{"compound": "cubic AlCoMn2", "space_group": "F-43m", "system": "W replacing Co (W_Co), with 25% tungsten", "method": "PBEsol", "remark": "doubtful: the moment doesn't fit the electron count, so bands are partly filled on this k-mesh", "total spin magnetic moment of the cell [μB]": 5.235, "largest on-site spin moment [μB]": 2.213}
{"compound": "Zr3Se2Te4", "space_group": "P-3m1", "system": "As substituting for Se, 1 in 8", "method": "rVV10", "substitutional energy [eV]": 1.53}
{"compound": "Cd2SiO4", "space_group": "Fddd", "system": "neutral Si vacancy, 28-atom cell", "method": "PBEsol", "total spin magnetic moment of the cell [μB]": 4, "largest on-site spin moment [μB]": 0.826}
{"compound": "(11-20)-oriented trigonal Pd2ZrO6 surface", "space_group": "P-31m", "system": "t_film = 10.2 Å", "method": "LDA", "remark": "doubtful: it includes the strain energy of another functional's geometry", "E_surf [J/m2]": 1.93}
{"compound": "Ca2GaAl2", "space_group": "C2/m", "method": "r2SCAN", "cell length a [Å]": 10.94, "unit-cell edge length b [Å]": 4.480, "unit-cell edge length c [Å]": 11.09}
{"compound": "TaAu5", "space_group": "P-62m", "system": "(10-10) surface, 17.1 Å film", "method": "HSE06", "remark": "doubtful: it includes the strain energy of another functional's geometry", "E_surf [J/m2]": 1.39}
{"compound": "monoclinic Ga6Co5Fe", "space_group": "C2/m", "method": "HSE06", "mean density of states in a window of roughly ±0.4 eV centred on EF [states/eV per atom]": 0.161}
{"compound": "trigonal In2VZr3C2", "space_group": "P3m1", "system": "B replacing C (B_C) (next to 3 V and 3 Zr), on 1 of 8 sublattice sites", "method": "r2SCAN", "remark": "doubtful: the cells may be in different spin or electronic states, so their differences needn't come from the stated change", "substitutional energy [eV]": 0.45}
{"compound": "tetragonal Ga3VTi4", "space_group": "I4/mcm", "method": "PBEsol", "ΔEf [eV atom⁻¹]": -0.45}
{"compound": "(010)-oriented monoclinic Cd3MgSSe3 surface", "space_group": "Cm", "system": "t_film = 6.4 Å", "method": "HSE06", "E_vac − E_VBM [eV]": 6.49}
{"compound": "(001)-oriented monoclinic ZnCsBr3 surface", "space_group": "C2/m", "system": "t_film = 11.6 Å", "method": "GAM", "E_vac − E_VBM [eV]": 6.29}
{"compound": "orthorhombic GaIn4Ag3Ba2", "space_group": "C222", "system": "Mg replacing In (Mg_In) (site 3 of 3), on 1 of 12 sublattice sites", "method": "r2SCAN", "substitutional energy [eV]": 0.57}